[a mean-field microkinetic model on rev-vdW-DF2 (worse than guessing on published processes)] thermal ALD of Mo on Mo(110) using Mo(CO)₆ and O₂, doses: 10 Pa for 2 s then 100 Pa for 10 s, with 5 s purges (remark: this model missed its lab check; the model has no sink for the precursor's carbon, so any that stays limits growth; saturation is unsure, as dense layers rebuild the surface; unlimited, CVD-like growth from an endless supply of gas, with solid MoC favoured): net Mo growth per cycle (300 °C) = 24000 atoms/nm²